First-principles data

1. gas-phase protolysis Mo(CH2CHCH2)Cp(CO)2 + (CH3)2NNH2 → Mo(CH3N(CH3)NH)Cp(CO)2 + CH3CHCH2: ωB97X-D3(BJ) molar reaction entropy ΔrS at T = 298 K and p = 1 bar 2.7 J/(mol K), zero-point energy correction to the reaction enthalpy -2.9 kJ/mol
2. the gas-phase silylation HfI4 + SiHCl3 → Hf(SiCl3)I3 + HI: ωB97X-D3(BJ) (remark: an atom bridges the metal and another atom in the product) molar reaction entropy ΔrS at T = 298 K and p = 1 bar 2.7 J/(mol K), zero-point energy correction to the reaction enthalpy -9.5 kJ/mol
3. the gas-phase protolysis SiBr4 + CH3C(O)OH → SiBr3OC(CH3)(O) + HBr: ωB97X-D3(BJ) molar reaction entropy ΔrS at T = 298 K and p = 1 bar -11.0 J/(mol K), zero-point energy correction to the reaction enthalpy -12.3 kJ/mol
4. gas-phase ligand-exchange reaction HfH2F2 + BH3 → HfH3F + BH2F: ωB97X-D3(BJ) molar reaction entropy ΔrS at T = 298 K and p = 1 bar 8.1 J/(mol K), zero-point energy correction to the reaction enthalpy -0.4 kJ/mol
5. the gas-phase ligand exchange WH3F3 + SiH4 → WH4F2 + SiH3F: ωB97X-D3(BJ) molar reaction entropy ΔrS at T = 298 K and p = 1 bar 5.9 J/(mol K), zero-point energy correction to the reaction enthalpy 8.0 kJ/mol
6. gas-phase reaction Ga(CH3O)2F + CH3OH → Ga(CH3O)3 + HF: ωB97X-D3(BJ) molar reaction entropy ΔrS at T = 298 K and p = 1 bar -14.9 J/(mol K), zero-point energy correction to the reaction enthalpy -6.6 kJ/mol
7. gas-phase ligand-exchange reaction ScHBr2 + SiH4 → ScH2Br + SiH3Br: ωB97X-D3(BJ) molar reaction entropy ΔrS at T = 298 K and p = 1 bar 13.5 J/(mol K), zero-point energy correction to the reaction enthalpy -4.5 kJ/mol
8. gas-phase protolysis Ni(CH2CHCH2)2 + CH3C(O)OH → Ni(CH2CHCH2)(CH3C(O)O) + CH3CHCH2: ωB97X-D3(BJ) molar reaction entropy ΔrS at T = 298 K and p = 1 bar 15.9 J/(mol K), zero-point energy correction to the reaction enthalpy -1.8 kJ/mol
9. gas-phase ligand exchange SiBr4 + Al(N(CH3)2)3 → SiBr3N(CH3)2 + Al(N(CH3)2)2Br: ωB97X-D3(BJ) molar reaction entropy ΔrS at T = 298 K and p = 1 bar 35.1 J/(mol K), zero-point energy correction to the reaction enthalpy 3.0 kJ/mol
10. the gas-phase protolysis Al(CH3)2Cl + PH3 → Al(CH3)(PH2)Cl + CH4: ωB97X-D3(BJ) molar reaction entropy ΔrS at T = 298 K and p = 1 bar -5.5 J/(mol K), zero-point energy correction to the reaction enthalpy 7.2 kJ/mol
11. gas-phase abstraction Cu(P(CH3)3)(acac) + O → Cu(CH3C(O)CHC(CH2)O)(P(CH3)3) + OH, acac: acetylacetonate: ωB97X-D3(BJ) molar reaction entropy ΔrS at T = 298 K and p = 1 bar 24.8 J/(mol K), zero-point energy correction to the reaction enthalpy -13.1 kJ/mol
12. gas-phase ligand-exchange reaction HfI4 + SiH2Cl2 → HfHI3 + SiHCl2I: ωB97X-D3(BJ) molar reaction entropy ΔrS at T = 298 K and p = 1 bar 28.1 J/(mol K), zero-point energy correction to the reaction enthalpy -4.3 kJ/mol